Computed values

* Sc2TiAuN [P4/mmm]: r²SCAN ρλ figure of merit along the worst transport axis 23.0 ×10⁻¹⁶ Ω m²
* SrAg2InF8 [P-1]: r²SCAN number of 4d electrons per silver atom in filled states 9.6, centre of gravity of the occupied Ag 4d states with respect to the top of the valence band -1.68 eV, number of 5s electrons per indium atom in filled states 0.4, centre of gravity of the occupied In 5s states with respect to the top of the valence band -6.16 eV, number of 5p electrons per indium atom in filled states 0.5, centre of gravity of the occupied In 5p states with respect to the top of the valence band -4.65 eV
* ScNiRuIn [Pmmm]: r²SCAN 44 component of the elastic stiffness tensor in Voigt notation 86.4 GPa, 55 component of the elastic stiffness tensor in Voigt notation 96.3 GPa, 66 component of the elastic stiffness tensor in Voigt notation 68.5 GPa
* AgMnSe2 [P-3m1]: r²SCAN avg. Im ε_inter for λ from 800 to 2500 nm 21
* LiPd2In [I4/mmm]: r²SCAN shortest Li–Pd bond length 2.74 Å, shortest Pd–In bond length 2.74 Å
* Ba2PdZn5 [Cmcm]: r²SCAN bare plasma frequency ωpl 3.05 eV, root-mean-square Fermi velocity 4.57 ×10⁵ m/s, λ × ρ0 26.7 ×10⁻¹⁶ Ω m², ħω_p,min 2.61 eV, Drude plasma energy (maximum over directions) 3.38 eV, ρλ along the most favorable axis 21.9 ×10⁻¹⁶ Ω m²
* C5H12Cl2N4OZn [P-1]: r²SCAN+rVV10 Pugh's ratio B/G 2.51, longitudinal speed of sound 3.20 km/s, transverse sound velocity 1.63 km/s, Debye-averaged speed of sound 1.83 km/s, Debye temperature (ΘD) 251 K, minimal lattice thermal conductivity (k_min) 0.77 W/m-K
* Ni7As [Fm-3m]: r²SCAN absorption cross section per unit volume of a small sphere in water from 400 to 700 nm 15 μm²/μm³, absorption cross section per unit volume of a small sphere in water from 700 to 1350 nm 3.6 μm²/μm³